Computed values

Q: What does r²SCAN+U give for Cr2W3O12 (R-3)?
A: The largest on-site spin moment (sphere-integrated) is 2.39 μB.

Task: estimate the r2SCAN result for Sc3Se (Cmcm, no. 63).
Answer: largest on-site spin moment (sphere-integrated) 0.22 μB

Task: estimate the r²SCAN+U result for orthorhombic Sr2VO4.
Answer: largest on-site spin moment (sphere-integrated) 0.72 μB, average spin splitting in the highest 1 eV of occupied states 0.001 eV, average spin splitting in the lowest 1 eV of unoccupied states 0.002 eV and energy change from the most favourable altermagnetic order to the most favourable competing order 0.7 meV per magnetic atom

Task: estimate the r²SCAN+U+rVV10 result for K3Mo2Cl9 (P6_3/m, no. 176).
Answer: largest on-site spin moment (sphere-integrated) 2.04 μB and energy change from the most favourable altermagnetic order to the most favourable competing order -1.6 meV per magnetic atom

Task: estimate the r2SCAN result for Ti3Pd4Au (Pmma, no. 51).
Answer: largest on-site spin moment (sphere-integrated) 0.69 μB and energy change from the most favourable altermagnetic order to the most favourable competing order -32 meV per magnetic atom

Task: estimate the r2SCAN result for BaCe2CoS5 (I4/mcm).
Answer: largest on-site spin moment (sphere-integrated) 2.23 μB and energy change from the most favourable altermagnetic order to the most favourable competing order -3.8 meV per magnetic atom

Task: estimate the r²SCAN+rVV10 result for Cs2USe2Br2 (I4/mmm, no. 139).
Answer: largest on-site spin moment (sphere-integrated) 2.01 μB

Q: What does r2SCAN give for MoMn3Ga2C2 (P3m1, no. 156)?
A: The largest on-site spin moment (sphere-integrated) is 2.39 μB.

Q: What does r2SCAN give for MnRuP (Pnma)?
A: The largest on-site spin moment (sphere-integrated) is 3.76 μB and the energy change from the most favourable altermagnetic order to the most favourable competing order is -98 meV per magnetic atom.

Q: What does r2SCAN give for V4MoMn (P-3m1, no. 164)?
A: The largest on-site spin moment (sphere-integrated) is 2.45 μB.

Q: What does r²SCAN+U give for Mn6O11F (C2, no. 5)?
A: The largest on-site spin moment (sphere-integrated) is 2.78 μB.

Task: estimate the r2SCAN result for Ca2CoC (I-42d, no. 122).
Answer: largest on-site spin moment (sphere-integrated) 1.07 μB